First-principles data

r2SCAN+SOC predicts that a tetragonal WGeSi(100) slab in I4mm (8.1 Å slab) has a density of states within about 0.2 eV of the Fermi energy of 0.518 states/eV per atom. DFT (LDA) gives an orthorhombic IrTiO₄(010) slab in Cmmm (6.5 Å slab) a density of states within about 0.2 eV of the Fermi energy of 0.643 states/eV per atom. DFT (PBEsol) predicts that monoclinic NiCoFe in C2/m has a density of states within about 0.2 eV of the Fermi energy of 0.857 states/eV per atom, a spin polarization ratio near the Fermi energy of -57.90 % and a maximum site-projected spin moment of 2.513 Bohr magnetons. DFT (PBE) predicts that a B2 PdMg(110) slab (6.8 Å slab) has a density of states within about 0.2 eV of the Fermi energy of 0.393 states/eV per atom. DFT (PBE) gives an orthorhombic WTaO₄(100) slab in Cmmm (10.5 Å slab) (remark: doubtful) a density of states within about 0.2 eV of the Fermi energy of 0.467 states/eV per atom. DFT (PBE) gives a cubic W₃Ta(110) slab in Fm3̄m (4.5 Å slab) (remark: doubtful) a density of states within about 0.2 eV of the Fermi energy of 0.914 states/eV per atom. rSCAN predicts that MoNi in P4/mmm has a density of states within about 0.2 eV of the Fermi energy of 0.998 states/eV per atom and an avg. Fermi velocity v_F of 4.082 10⁵ m/s. DFT (PBEsol) gives a tetragonal NiAgBaP₂(100) slab in I4̄m2 (8.2 Å slab) a density of states within about 0.2 eV of the Fermi energy of 0.615 states/eV per atom. r2SCAN+D3(BJ) gives a 2D form of Bi2Te3-type In₂Te₃ (2L) (remark: doubtful) a density of states within about 0.2 eV of the Fermi energy of 0.275 states/eV per atom. DFT (LDA) gives hexagonal Pr in P6₃/mmc a density of states within about 0.2 eV of the Fermi energy of 6.184 states/eV per atom, an avg. Fermi velocity v_F of 1.091 10⁵ m/s, a spin polarization ratio near the Fermi energy of 67.06 % and a maximum site-projected spin moment of 1.695 Bohr magnetons. In experiments on Pr (α-dcph, P63/mmc), the ordered moment is 0.36 μB (for Pr). DFT (PBE) predicts that an orthorhombic NiPtGe₂(010) slab in Pmc2₁ (6.0 Å slab) has a density of states within about 0.2 eV of the Fermi energy of 0.639 states/eV per atom. RPBE gives the (11-20) surface of Si3C in R3m (6.8 Å film) a density of states within about 0.2 eV of the Fermi energy of 0.256 states/eV per atom. DFT (LDA) predicts that a 2D form of trigonal TiSSe in P3m1 (1 monolayer) has a density of states within about 0.2 eV of the Fermi energy of 0.269 states/eV per atom. DFT (PBE) gives a (110) film of RhPd (about 8 Å thick ({100} on the underlying cubic axes), with Ag for the outermost Pd) a density of states within about 0.2 eV of the Fermi energy of 1.680 states/eV per atom. PBE+D3(BJ) predicts that the (0001) surface of hcp Mg in P63/mmc (15.5 Å film) has a density of states within about 0.2 eV of the Fermi energy of 0.420 states/eV per atom. DFT (PBEsol) gives the (010) surface of TaNb3Ru4 in Cmmm (5.9 Å film) (remark: doubtful) a density of states within about 0.2 eV of the Fermi energy of 1.116 states/eV per atom.